Computed values

Q: What does r2SCAN give for ordered Cd0.6Mg0.4S0.6Te0.4 [I-4m2, no. 119] (remark: without LO-TO splitting)?
A: The highest-frequency Γ mode without LO–TO splitting is 328 cm-1.

Q: What does HSE06+BSE give for Cl3GeH4N [R3, no. 146]?
A: The index of refraction n at a wavelength of 589 nm accounting for electron-hole attraction is 2.297.

Q: What does r2SCAN+SOC give for NbW7 [P4/mmm, no. 123] (+3.6% uniaxial strain along [110])?
A: The average DOS within approximately ±0.2 eV of the Fermi level is 0.347 states/eV per atom, the energy difference ΔE with respect to the unstrained lattice is 24.80 meV atom⁻¹ and the uniaxial stress (+ tensile, − compressive) is 13.23 GPa.

Task: estimate the vdW-DF-cx result for KO6Ru2Sc [P4/mmm, no. 123] (at 12 GPa).
Answer: V/N 10.9 A^3/atom

Task: estimate the PBEsol result for Sc3In3SnSe8 [R-3m].
Answer: V/N 25.5 A^3/atom

Q: What does r2SCAN+D3(BJ)-ATM give for AlCu4Sc5 [P4/mmm, no. 123] (remark: doubtful: it includes the strain energy of another functional's geometry)?
A: The formation energy per atom is -0.33 eV per atom.

Task: estimate the TASK result for ordered Ba0.5Sr0.5Bi2O4 [Cm, no. 8] (remark: doubtful).
Answer: harmonic mean of the directional hole effective masses 1.536 m_0

Measurements on AlAsO4 (trigonal, P3121) find a refractive index of 1.596 (at 589.6 nm).
Task: estimate the HSE06+BSE result for AlAsO4 [C2221, no. 20].
Answer: EB of the lowest-lying direct exciton 1.788 eV and index of refraction n at a wavelength of 589 nm accounting for electron-hole attraction 1.616

Q: What does HSE06 give for Al4AsIn2PSb4 [Cm, no. 8] (+2.25% shear strain between [001] and [010])?
A: The computed VBM–CBM gap is 0.26 eV.

Q: What does WC give for hcp Cd [P63/mmc] (at 4.5 GPa)?
A: The average DOS within approximately ±0.2 eV of the Fermi level is 0.242 states/eV per atom.

Q: What does PBEsol give for CrF6Ni [R-3, no. 148]?
A: The largest local magnetic moment (spin contribution) is 1.771 Bohr magnetons.

Q: What does r2SCAN give for Ca2HgI2O2 [C2/m, no. 12] (remark: doubtful)?
A: The harmonic mean of the directional hole effective masses is 0.637 m_0.

Task: estimate the PBEsol result for Co4Ir3Rh [P4mm, no. 99] (at 6 GPa).
Answer: net spin moment 0.67 μ_B/atom

Q: What does WC give for Al2V [I4/mmm, no. 139] (remark: not the ground state)?
A: The computed VBM–CBM gap is 0.00 eV.

Q: What does r2SCAN give for Ag2O3Si [P212121, no. 19] (-0.8% uniaxial strain along [010])?
A: The first-shell Ag bond distance (max.) is 2.892 angstrom and the mean transverse strain ε_trans is 0.342 %.

Q: What does rVV10 give for F6PaRb [Cmme, no. 67]?
A: The lowest q = 0 optical phonon frequency ν_opt (minus sign if imaginary) is -90.24 cm-1.

Q: What does MS2 give for Hf2RhAu3 [P4mm]?
A: The optical reflectivity at a wavelength of 589 nm is 44.33 %, the n(589 nm) is 4.037, the extinction coefficient at 589 nm is 1.906, the n(193 nm) is 1.563 and the extinction coefficient at 193 nm is 2.565.

Q: What does GFN1-xTB (tight binding) give for SnSi4Ge4C [Cm] (+1.5% biaxial strain in the (100) plane)?
A: The energy difference ΔE with respect to the unstrained lattice is 4.263 meV atom⁻¹ and the ⟨σ∥⟩ (tension positive) is 2.187 GPa.

Q: What does AM05 give for ordered YGa2Sc0.5Al0.5N4 [Amm2, no. 38] (-1% uniaxial strain along [001])?
A: The computed minimum direct band gap is 1.852 eV.

Task: estimate the HSE06 result for Pt7Y [Fm-3m, no. 225] (on the lattice of ScPt7) (remark: doubtful).
Answer: average DOS within approximately ±0.2 eV of the Fermi level 0.719 states/eV per atom

Task: estimate the MACE-MPA-0 (machine-learned potential) result for CrCs2F6Rb [Fm-3m, no. 225].
Answer: bulk modulus K 31 GPa

Q: What does PBEsol give for FePd3Pt4 [P4/mmm, no. 123] (on the lattice of Mn3FePt4)?
A: The average DOS within approximately ±0.2 eV of the Fermi level is 1.365 states/eV per atom, the spin polarisation in the vicinity of the Fermi level is -4.39 %, the G_VRH is 72.30 GPa, the modulus of elasticity (Hill average) is 198.8 GPa, the elastic stiffness coefficient c11 is 308.4 GPa and the elastic stiffness coefficient c12 is 214.1 GPa.

Q: What does DD-r2SCANH give for F6MnTi [Fm-3m, no. 225]?
A: The net spin moment is 0.62 μ_B/atom.

Q: What does r2SCAN give for Pt3Ta2 [Cmcm, no. 63]?
A: The calculated density is 19.33 g/cm3, the average nearest-neighbor distance is 2.724 angstrom, the lattice parameter a is 14.22 angstrom, the unit-cell edge length b is 4.893 angstrom, the cell length c is 4.678 angstrom and the ⟨dNN⟩ (Ta site, 12-fold coordination) is 2.864 angstrom.

Q: What does HSE06 give for IrN2 [P21/c] (-2.25% biaxial strain in the (100) plane, other dimensions held) (remark: doubtful: two programs disagree under PBEsol)?
A: The energy difference ΔE with respect to the unstrained lattice is 33.14 meV atom⁻¹.

Q: What does PET-OMAD-S (machine-learned potential) give for ordered AgAl0.5Ga0.5Se2 [I-4, no. 82] (remark: without LO-TO splitting)?
A: The highest-frequency Γ mode without LO–TO splitting is 338 cm-1.

Task: estimate the MACE-MPA-0 (machine-learned potential) result for BaZrN2 [R-3m] (-1.6% biaxial strain in the (10-10) plane).
Answer: V/N 15.8 A^3/atom

Q: What does MACE-MPA-0 (machine-learned potential) give for Ge2NiSi2Ti3 [Pmm2, no. 25] (remark: without LO-TO splitting)?
A: The highest-frequency Γ mode without LO–TO splitting is 317 cm-1.

Q: What does r2SCAN+rVV10 give for AlAuLa [C2/m, no. 12] (remark: doubtful: it includes the strain energy of another functional's geometry)?
A: The formation energy per atom is -0.69 eV per atom.

Q: What does TM give for Mg2ZrCu [I4/mmm]?
A: The average DOS within approximately ±0.2 eV of the Fermi level is 0.483 states/eV per atom.

Q: What does PBEsol give for Pd2Pt2Al [I4/mmm]?
A: The average DOS within approximately ±0.2 eV of the Fermi level is 0.974 states/eV per atom.

Q: What does PBEsol give for BaFe2As4O14 [C2/c] (remark: not the ground state)?
A: The formation energy per atom is -1.43 eV per atom.